When the gas-phase reaction Ti(OMe)3(OEt) → Ti(OMe)2(OEt) + OMe is calculated with a collision-limit estimate on ωB97M(2)//PBE0-D3(BJ) (remark: not checked against measurements), the log10 of an upper bound on the high-pressure rate constant in s⁻¹ (200 °C) is -23.3, the log10 of an upper bound on the high-pressure rate constant in s⁻¹ (300 °C) is -15.7 and the log10 of an upper bound on the high-pressure rate constant in s⁻¹ (400 °C) is -10.4.
When the gas-phase dissociative ionization e⁻ + HfHF3 → HfF3 + H⁺ + 2 e⁻ is calculated with CCSD(T)//ωB97X-D3(BJ) (remark: not checked against measurements), the thermochemical threshold energy at 0 K is 17.01 eV.
When the (303̄4) twin boundary of WC-structured MoP is calculated with RPBE (remark: not checked against measurements), the grain boundary energy is 1.314 J/m².
We ran ωB97M-V//r²SCAN+rVV10 on the reaction Ga* + 3 F* + HCl(g) → Ga vacancy + GaF2Cl(g) + HF(g) at a top Ga atom (originally bonded to 5 F) on GaF₃(011̄2) surface at its five-coordinated site (surface unit cell of 2.01 nm²) (remark: r2SCAN+rVV10 missed its lab check on which materials etch) and found that its overall reaction energy per atom removed is 4.12 eV.
When the Zr_Cu + O_i defect complex in Cu in Fm3̄m, No. 225 (4.14 Å pair in a 108-site cell, 1 host atom common to both first shells, O–Cu coordination number 6) is calculated with r²SCAN (remark: not checked against measurements), the binding energy (positive if they attract) is 0.049 eV.
When the gas-phase reaction e + SiF(NCO) → Si(NCO) + F⁺ + 2e is calculated with PBE0-D3(BJ)//ωB97X-D3(BJ) (remark: not checked against measurements), the thermochemical threshold energy at 0 K is 23.54 eV.
We ran HSE06-D3(BJ)//r²SCAN+rVV10 on the ligand transfer F* + AlCl2(CH3) → Cl* + AlFCl(CH3), which hands Cl to a top Hf atom (originally bonded to 5 F and 1 O) on amorphous HfO₂ with 6.7 F/nm² (surface unit cell of 1.19 nm²) (remark: r2SCAN+rVV10 missed its lab check on barriers; a higher saddle may lie on the way; one patch of a glass that a learned potential made; the surface is metastable, as it has a lower form) and found that its activation barrier (from the adsorbed state) is 0.66 eV, its transition-state energy (relative to the separated reactants) is -1.64 eV, its reverse barrier (from the adsorbed products) is 0.47 eV and its overall barrier (largest rise from any state to a later one, desorption included) is 2.27 eV.
We ran PBE0-D3(BJ)/SMD//B3LYP-D4 on the scission of the Si-N bond of Si(NH₂)₂(OH)-NH₂ (a Si3N4 model cluster) by OH⁻ in aqueous solution (associative pathway, 3 additional explicit waters, etchant concentration 1 mol/L) (remark: this method missed its lab check; ωB97M-V's Si-N barriers are far below those from measured etch rates) and found that its Gibbs energy barrier at 25 °C (largest rise from the reactants or any minimum reached first) is 66.7 kJ/mol and its log10 of the Eyring rate per bond in s⁻¹ (25 °C, 1 mol/L of etchant) is 1.1.
We ran optB88-vdW on rev-vdW-DF2 geometries on an ordered monolayer of the phosphonic acid C18H39O3P (R-PO(OH)2 → RPO3H* + H*, R = octadecyl, H* on a surface anion) on bare wurtzite ZnO(10-10) (remark: not checked against measurements; a small difference, which magnifies errors; at one density or more, a proton has passed between the heads, so the equation gives their average form) and found that its reaction energy per added molecule (on going from 2.98 to 3.98 per nm², negative if favourable) is -4.5 eV.
When an O vacancy near the interface of HfO2 on Si(001) (3.2 Å into the amorphous HfO2 from interface 2, the lower (001) face of Si against HfO2, at a site bonded to 3 Hf) is calculated with HSE06 (remark: one site in one model; not converged with the cell's size; a lower structure may be missing; this method missed its lab check), the vertical level above valence band of Si (charge +2 to +1) is 1.36 eV, the relaxation energy after the vertical transition (charge +2 to +1) is 1.05 eV and the mass-weighted displacement ΔQ between the charge states (+2/+1) is 5.7 amu^½ Å.
When the reaction Al* + F* + SiCl4(g) → AlCl* + SiFCl3(g) at a top Al atom (originally bonded to 2 O and 2 F) on amorphous Al2O3 with 7.2 F per nm² (1.11 nm² cell) is calculated with HSE06-D3(BJ)//r²SCAN+rVV10 (remark: not checked against measurements; one patch of a glass that a learned potential made; the surface is metastable, as it has a lower form), the reaction energy of the ligand's uptake is -0.31 eV.
We ran HISS on a Si vacancy near the interface of SiO2 on the polar faces of 4H-SiC (5.8 Å into the 4H-SiC from interface 1, the Si face, (0001), of 4H-SiC against SiO2, at a site bonded to 4 C) (remark: one site in one model; the same calculation in HSE06 missed its lab check) and found that its effective correlation energy U (charge -2) is 0.71 eV.